{"compound": "slab of Ge(110) whose top-layer atoms are each capped with one F", "system": "etch step (*Ge)(*GeF)GeF2 + HF(g) → (*GeF)GeF3 + *GeH (HF breaking the Ge-Ge back bond; once the site has reacted with 1 F2), simulation cell of 1.36 nm²", "method": "transition-state theory on HSE06-D3(BJ)//r²SCAN+rVV10", "remark": "r2SCAN+rVV10 missed its lab check on barriers", "log10 of the reaction rate per free site in s⁻¹ from the gas phase at 1 Torr and 25 °C": -13.5, "log10 of the reaction rate per free site in s⁻¹ from the gas phase at 1 Torr and 250 °C": -6.7, "log10 of the reaction rate per free site in s⁻¹ from the gas phase at 1 Torr and 600 °C": -3.0, "log base 10 of the per-second reaction rate constant of the adsorbed species at 25 °C": -8.7, "log base 10 of the per-second reaction rate constant of the adsorbed species at 250 °C": 0.0, "log base 10 of the per-second reaction rate constant of the adsorbed species at 600 °C": 4.7}
{"compound": "CuAu-I ordered InGaAs2", "space_group": "P-4m2", "system": "Re on Ga's site, an ordered alloy, in its lowest form at each charge", "method": "HSE06", "remark": "not checked against measurements", "defect relaxation volume in charge state +1 at E_F = E_VBM [Å3]": 0.2, "V_rel (q = +1, E_F = CBM) [Å3]": 16.9, "slope of defect formation energy vs. (001) biaxial tensile strain, charge state +1, Fermi level at VBM [meV/%]": -30, "change in formation energy per unit tensile strain under uniaxial stress along [100] of the tetragonal cell, charge state +1, Fermi level at the valence band maximum [meV/%]": -15}
{"compound": "GaN (gallium nitride)", "system": "P-Li pair (P_N–Li_Ga), charge -1, spin 1/2, about C3v symmetry, nucleus: N with 4 Ga at 1.95 to 1.96 Å, 3.4 Å from the atom with the most spin, mean of 3 alike", "method": "DD-PBE0 on HSE06 geometries", "isotropic hyperfine parameter A_iso of ¹⁴N [MHz]": 4.75, "¹⁴N anisotropic hyperfine constant b (A∥ = a + 2b) [MHz]": 1.77, "C_Q(¹⁴N) [MHz]": 0.25, "site spin magnetisation (Voronoi-cell integration) [electrons]": 0.033}
{"compound": "ZnO (P63mc) with As on 6.25% of the Zn sites (2.6×10²¹ cm⁻³)", "system": "periodic array of neutral dopants, at the undoped r2SCAN lattice, site symmetry m, no spin-orbit coupling", "method": "HSE06 on r²SCAN geometries", "remark": "not checked against measurements", "doping-induced valence band edge shift (aligned at the host cores) [eV]": -0.029, "band-unfolding weight of the VBM state [%]": 68, "As-projected weight of the valence-band edge [%]": 0.7, "CBM shift upon doping, with host-core alignment [eV]": 0.245, "unfolded weight at the conduction band edge E_c [%]": 79, "As share of the CB edge [%]": 6.9}
{"compound": "a free-standing (001) film of 6 cation layers cut from tetragonal (P42/nmc) Hf0.5Zr0.5O2", "system": "indexed on a 3.6 × 3.6 × 5.2 Å cell, Hf and Zr in alternate planes, with 1 × (O replaced by 2 Cl) on each face per 26 Å² cell", "method": "LDA on r²SCAN+rVV10 geometries", "remark": "not checked against measurements; the bare film is only metastable; it may have no barrier to the lower form; only metastable", "formation energy of the Cl-substituted slab from the clean slab and HCl with loss of H2O, per O replaced by 2 Cl (negative if favourable) [eV]": -0.915}
{"compound": "rutile TiO2", "space_group": "P42/mnm", "system": "Co on Ti's site, charge +1, spin 1, about C1 symmetry, nucleus: O with 3 Ti at 1.94 to 1.98 Å, 2.83 Å from the atom with the most spin", "method": "HSE06", "remark": "this charge is never the stable one", "atomic p spin population ρ_p (PAW sphere) [electrons]": 0.014}
{"compound": "α-cristobalite SiO2(101) with 4.9 Si-H per nm²", "system": "etch step (*O)3SiH + H2O(g) → (*O)2SiH(OH) + *OH (H2O breaking the Si-O back bond), 1.63 nm² cell", "method": "r²SCAN+rVV10", "newly formed Si–O bond distance in the product state [Å]": 1.65, "newly formed O–H bond distance in the product state [Å]": 0.96}
{"compound": "monoclinic hafnia", "system": "W-Sn pair (W_Hf–Sn_Hf), charge 0, spin 1, about C1 symmetry, nucleus: Hf with 7 O at 2.04 to 2.25 Å, 3.41 Å from the atom with the most spin", "method": "DD-PBE0 on HSE06 geometries", "site spin magnetisation (Voronoi-cell integration) [electrons]": 0.003}
{"compound": "InP (indium phosphide)", "system": "O-Be pair (O_P–Be_In), charge 0, C3v symmetry, local vibrational mode: the highest of 8, 2-fold degenerate", "method": "PBEsol at r²SCAN's lattice", "harmonic wavenumber for a supercell of 64 lattice sites with single-k-point sampling [cm^-1]": 548}
{"compound": "aqueous Si-O hydrolysis of low-k OSG (cluster model Si(CH3)F2-OSiH3)", "system": "associative pathway in pure water, 3 extra explicit H2O", "method": "ωB97M-V/SMD//B3LYP-D4", "remark": "this method missed its lab check", "G(reactant complex) − G(separated reactants) at 25 °C [kJ/mol]": 22.7, "Gibbs energy of activation Δ‡G for TS1 measured from the isolated reactants (formation of the Si-O bond, 25 °C) [kJ/mol]": 43.8, "ΔG of the adduct intermediate with respect to the separate reactants at 25 °C [kJ/mol]": 42.1, "ΔG‡ of TS2 (Si–O scission with 3 H transfers, 25 °C) measured from the separated reactants [kJ/mol]": 73.8, "Gibbs energy ΔG of the post-reactive complex relative to the reactants at infinite separation (25 °C) [kJ/mol]": 29.5}
{"compound": "amorphous InGaZnO_x (In/Ga/Zn molar ratio 1/1/2)", "system": "Ga atom (bonded to 4 O; 3.83 Å from the defect) at an O vacancy (charge +2; the missing O was bonded to 1 Ga and 3 Zn; nearest metals Zn at 2.2 Å, Zn at 2.3 Å, Zn at 2.3 Å, Ga at 2.7 Å and Zn at 3.2 Å)", "method": "r²SCAN", "remark": "not checked against measurements; a learned potential made the glass; without the cell's charged background, about 0.2 eV higher per unit of positive charge; with the core hole its sign may differ", "Ga 1s binding energy shift in the initial-state approximation, relative to the Ga mean in the pristine film [eV]": 0.16, "Ga 1s binding energy shift without final-state effects, relative to the same atom in the absence of the defect [eV]": 0.18}
{"compound": "hexagonal La2O3", "space_group": "P-3m1", "system": "Zn on La's site, charge +1, spin 1, about Cs symmetry, nucleus: O with 1 Zn at 2.00 Å and 3 La at 2.45 to 2.63 Å, 3.1 Å from the atom with the most spin", "method": "HSE06", "remark": "a lower, rearranged state exists", "¹⁷O A-tensor eigenvalue of smallest magnitude [MHz]": 1.78, "¹⁷O HFC principal value A_ii (second largest in magnitude) [MHz]": -3.25, "largest-magnitude principal value of the ¹⁷O hyperfine tensor [MHz]": -11.6, "core spin-polarisation contribution to A_iso(¹⁷O) [MHz]": 5.16}